First-principles data

Formula	Space group	System	Functional	Remark	Result
YTaC2	Pnma	-	r2SCAN meta-GGA	-	formation energy -0.60 eV per atom
barium ditelluride (BaTe2)	I4/mcm	-	optB88-vdW	-	magnetic moment 0.00 μB per atom
Ti2NbTl (001) surface	P4/mmm	-	r2SCAN meta-GGA	on the Ti side of (001), O next to Ti, H to Nb and Ti	energy of H2O's fragments side by side in r2SCAN -2.60 eV
cubic perovskite strontium zirconate	-	-	DD-r2SCANH with spin-orbit coupling	-	excess of the least direct gap over the band gap by DD-r2SCANH 0.36 eV
BaAl3Si	I4mm	(001) surface	DFT (PBEsol)	-	surface energy 0.80 J/m²
Ca2MoO4	Pbca	-	HSE06 hybrid DFT	-	calculated band gap 1.73 eV
anti-CdI2-type ditungsten carbide	-	-	r2SCAN meta-GGA	-	volume 12.5 Å³ per atom
Zr5Al2C3	R-3m	compare: mixture	RPBE	-	band gap in RPBE 0.00 eV
Sr2Fe2OSe2F2	I4/mmm	interstitial carbon (C_i)	r2SCAN meta-GGA	-	binding energy of one added C atom -3.73 eV; volume that one added C atom takes up 17.9 Å³; change of the cell's net moment with one C atom added 2 μB
Zn3In2F8	C2/m	-	HSE06 hybrid DFT	-	calculated least direct gap 3.99 eV
gold(III) bromide (AuBr3)	P21/c	-	r2SCAN+rVV10	-	density 6.11 g/cm³; energy above competing phases -53 meV/atom; cohesive energy 2.24 eV/atom
La11V4O26	P-1	-	r2SCAN+U	-	shear modulus 41 GPa; Young's modulus 106 GPa
Ga2GeS	I-42d	-	derived from HSE06, and from the study of doping limits (r2SCAN, against HSE06's band edges)	-	span between the two doping limits 1.07 eV
Y2MgGe2	P4/mbm	-	r2SCAN meta-GGA	-	volume 22.4 Å³ per atom
BaZnGeSe4	Ama2	-	the study of doping limits (r2SCAN, against HSE06's band edges)	-	n-type doping limit below the conduction-band bottom 0.24 eV; p-type doping limit above the valence-band top 0.53 eV; higher doping limit 0.53 eV
ordered BaHf0.5Ti0.5O3	P4mm	-	HSE06 hybrid DFT	-	volume 13.7 Å³ per atom
Cu8ScIn7Se8S8	C2	-	r2SCANh	-	density 5.12 g/cm³; energy above competing phases 33 meV/atom
TiIrZn	P63/mmc	(10-10) surface	r2SCAN meta-GGA	-	surface energy 1.80 J/m²
Tm4Rh7Ge6 (211) surface	Im-3m	-	r2SCAN meta-GGA	-	work function 3.95 eV
La2MgO2Se2	P-4m2	-	an estimate of Ce³⁺'s light (r2SCAN+U ΔSCF and a learned potential's force constants)	-	estimated Stokes shift of Ce³⁺ 0.38 eV; estimated width of each of Ce³⁺'s two emission bands at 300 K 255 meV
Ru2TaGe	I4/mmm	-	r2SCAN+rVV10	-	calculated band gap 0.00 eV
Fe2Pd	Fd-3m	-	r2SCAN meta-GGA	-	bulk modulus 173 GPa
BiCuSe	Pnma	-	r2SCAN+rVV10	-	shear modulus 15 GPa; Young's modulus 40 GPa
Lu3Co2Cd	P4/mmm	-	r2SCAN meta-GGA	-	formation energy -0.28 eV per atom